{"compound": "In2O3 (amorphous)", "system": "In atom (bonded to 5 O; 2.60 Å from the defect) at interstitial H (charge -1; as H on metal; nearest metals In at 2.0 Å, In at 2.0 Å, In at 2.6 Å, In at 2.8 Å and In at 3.4 Å)", "method": "LAK on r2SCAN geometries", "remark": "such values missed their lab check, which had only other elements; a learned potential made the glass; usually not the lowest form at this charge", "C_Q (e²qQ/h) of ¹¹⁵In [MHz]": 78}
{"compound": "amorphous InGaZnO4 quenched at 3 K/ps", "system": "In atom (bonded to 5 O; to 6 O without the defect; 3.67 Å from the defect) at interstitial H (charge -1; as a hydroxyl; nearest metals Ga at 2.4 Å, Ga at 2.4 Å, Zn at 2.5 Å, In at 3.1 Å and In at 3.2 Å)", "method": "LAK on r2SCAN geometries", "remark": "such values missed their lab check, which had only other elements; a learned potential made the glass; metals trap two of the electrons, and in HSE06 such forms are almost never as stable as charge +1; includes a lasting rearrangement of the glass", "C_Q (e²qQ/h) of ¹¹⁵In [MHz]": -97}
{"compound": "amorphous 1:1:2 indium-gallium-zinc oxide", "system": "In atom (bonded to 5 O; to 6 O without the defect; 2.42 Å from the defect) at an O vacancy (charge +2; the missing O was bonded to 1 In, 1 Ga and 2 Zn; nearest metals Zn at 2.4 Å, In at 2.4 Å, Zn at 2.6 Å, Ga at 2.8 Å and Ga at 3.6 Å)", "method": "LAK on r2SCAN geometries", "remark": "such values missed their lab check, which had only other elements; a learned potential made the glass; includes a lasting rearrangement of the glass", "C_Q (e²qQ/h) of ¹¹⁵In [MHz]": -335}
{"compound": "amorphous 2:1:1 indium-gallium-zinc oxide", "system": "In atom (neighbours O at 2.10, 2.11, 2.16, 2.17 and 2.22 Å; nearest metal In at 3.15 Å; 2.14 Å from the defect) at an O vacancy (charge +2; the missing O was bonded to 4 In; nearest metals In at 2.1 Å, In at 2.5 Å, In at 2.6 Å, In at 2.7 Å and Zn at 3.6 Å)", "method": "LAK on r2SCAN geometries", "remark": "such values missed their lab check, which had only other elements; a learned potential made the glass", "C_Q (e²qQ/h) of ¹¹⁵In [MHz]": 216, "quadrupolar asymmetry": 0.85}
{"compound": "amorphous 3:1:2 indium-gallium-zinc oxide", "system": "In atom (bonded to 5 O at 2.04 to 2.21 Å), defect-free, quenched sample 4", "method": "LAK on r2SCAN geometries", "remark": "such values missed their lab check, which had only other elements; a learned potential made the glass", "C_Q (e²qQ/h) of ¹¹⁵In [MHz]": -191}
{"compound": "amorphous In-Zn oxide (In:Zn = 1:1)", "system": "In atom (bonded to 5 O; 3.71 Å from the defect) at an O vacancy holding one H (charge +1; as H on metal; the missing O was bonded to 4 In; nearest metals In at 2.1 Å, In at 2.1 Å, In at 2.4 Å, In at 2.5 Å and In at 3.6 Å)", "method": "LAK on r2SCAN geometries", "remark": "such values missed their lab check, which had only other elements; a learned potential made the glass", "C_Q (e²qQ/h) of ¹¹⁵In [MHz]": 353}
{"compound": "In-Ga-O in the amorphous phase (In:Ga at. ratio 3:1)", "system": "In atom (neighbours O at 2.08, 2.18, 2.18 and 2.19 Å; H at 1.92 Å; nearest metal In at 3.09 Å; 1.92 Å from the defect) at an O vacancy holding one H (charge +1; as H on metal; the missing O was bonded to 3 In and 1 Ga; nearest metals In at 2.1 Å, In at 2.4 Å, In at 2.5 Å, Ga at 3.2 Å and Ga at 3.4 Å)", "method": "r²SCAN", "remark": "such values missed their lab check, which had only other elements; a learned potential made the glass; includes a lasting rearrangement of the glass", "C_Q (e²qQ/h) of ¹¹⁵In [MHz]": -223, "quadrupolar asymmetry": 0.71}
{"compound": "amorphous In-Ga oxide (In:Ga = 1:1)", "system": "In atom (bonded to 6 O at 2.10 to 2.40 Å), defect-free, quenched sample 4", "method": "r²SCAN", "remark": "such values missed their lab check, which had only other elements; a learned potential made the glass", "C_Q (e²qQ/h) of ¹¹⁵In [MHz]": 161, "quadrupolar asymmetry": 0.69}
{"compound": "In-Zn-O in the amorphous phase (In:Zn at. ratio 2:1)", "system": "In atom (bonded to 5 O; to 6 O without the defect; 2.07 Å from the defect) at an O vacancy (charge +2; the missing O was bonded to 4 In; nearest metals In at 2.0 Å, In at 2.1 Å, In at 2.3 Å, In at 2.6 Å and In at 3.4 Å)", "method": "r²SCAN", "remark": "such values missed their lab check, which had only other elements; a learned potential made the glass", "C_Q (e²qQ/h) of ¹¹⁵In [MHz]": -311, "quadrupolar asymmetry": 0.41}
{"compound": "amorphous 2:2:1 indium-gallium-zinc oxide", "system": "In atom (bonded to 6 O at 2.13 to 2.59 Å), defect-free, quenched sample 8", "method": "HSE06 on r2SCAN geometries", "remark": "such values missed their lab check, which had only other elements; a learned potential made the glass", "C_Q (e²qQ/h) of ¹¹⁵In [MHz]": 181}